Simulation summary

Formula, Space group, Case, Functional, Formation energy per atom [eV per atom]
Ca2MoO4, Pbca, -, DFT (r2SCAN), -2.8
orthorhombic AlTi2Ge3, "Amm2, #38", -, DFT (r2SCAN), -0.4
La8Si8CO28, P1, no spin, DFT (r2SCAN), -3.3
orthorhombic Sn2IrPr, "Immm, #71", -, DFT (r2SCAN), -0.7
hexagonal InSc4N3, "P6_3/mmc, #194", -, DFT (r2SCAN), -1.8
ZrGe2, Cmcm, -, DFT (r2SCAN), -0.6
tetragonal Ga2ZnSiAs4, "I-42m, #121", -, r²SCAN+rVV10, -0.4
Dy4Ni3Ga, Pmm2, -, DFT (r2SCAN), -0.5
Be8HgCd7Ge16P32, I-4, -, r²SCANh, -0.2
Cu2Au5Al, Pbam, -, DFT (r2SCAN), -0.2
tetragonal Pu3O4Te, "P4/mmm, #123", -, DFT (r2SCAN), -3.2
La2Pt6Sn, R-3m, no spin, DFT (r2SCAN), -0.9
Ba2InNbO6, Fm-3m, -, DFT (r2SCAN), -2.9
triclinic ZnLiCl3, "P-1, #2", ISPIN = 1, r²SCAN+rVV10, -1.7
tetragonal GaIn3Sb4, "I-42m, #121", -, r²SCAN+rVV10, -0.2
orthorhombic Ga3CuAs2Te2, "Fmm2, #42", -, HSE06+D3, -0.3